Calculated properties

PBEsol gives α-LiSiNO(100) surface (5.2 Å thin film) an average distance from each atom to its closest neighbor of 1.683 Å, a geometric slab thickness excluding atomic radii of 3.983 Å and a minimum distance between any two atoms of 1.572 Å. PBEsol gives the (001) surface of KFeCl3 (Pnma) (7.1 Å film) an average distance from each atom to its closest neighbor of 2.514 Å, a geometric slab thickness excluding atomic radii of 5.712 Å and a minimum distance between any two atoms of 2.319 Å. rev-vdW-DF2 predicts that a freestanding sheet of α-GeSe (Pnma) (2-layer stack) has an average distance from each atom to its closest neighbor of 2.554 Å, a height difference Δz between the highest and lowest atoms of 8.121 Å and a mean spacing of neighbouring layers of 5.544 Å. LDA predicts that Mo1 Si6 W2(001) surface (C222) (19.7 Å thin film) has an average distance from each atom to its closest neighbor of 2.506 Å, a geometric slab thickness excluding atomic radii of 17.62 Å and a minimum distance between any two atoms of 2.419 Å. PBE predicts that Au1 Li1 O1(100) surface (I4/mmm) (4.6 Å thin film) has an average distance from each atom to its closest neighbor of 1.942 Å, a geometric slab thickness excluding atomic radii of 2.892 Å and a minimum distance between any two atoms of 1.507 Å. PBEsol gives the (010) surface of IrPtSi2 (P21/m) (7.1 Å film) an average distance from each atom to its closest neighbor of 2.345 Å, a geometric slab thickness excluding atomic radii of 5.344 Å and a minimum distance between any two atoms of 2.303 Å. r2SCAN predicts that the (10-10) surface of Ta5NbN6 (P-62m) (13.5 Å film) has an average distance from each atom to its closest neighbor of 2.044 Å, a geometric slab thickness excluding atomic radii of 12.73 Å and a minimum distance between any two atoms of 1.934 Å. PBEsol predicts that As1 Nb1(110) surface (I41md) (8.5 Å thin film) has an average distance from each atom to its closest neighbor of 2.555 Å, a geometric slab thickness excluding atomic radii of 7.564 Å and a minimum distance between any two atoms of 2.468 Å.